DFT results

## rhombohedral CdRu$_2$Ba (R$\bar{3}$m)
HSE results
mean atomic volume: 26 A^3/atom

## rhombohedral ordered Cd$_{0.5}$Zn$_{0.5}$S$_{0.25}$Se$_{0.75}$ (R3m)
MACE-MPA-0 (machine-learned potential) results
remark: without LO-TO splitting
top zone-centre optical mode: 271 cm⁻¹